[SevenNet-l3i5 (machine-learned potential)] K2NiF4-type Sr2MoO4, 12 GPa: cell volume per atom = 13.8 Å³/atom
[LDA] TiCo2Bi (space group #225): cell volume per atom = 13.9 Å³/atom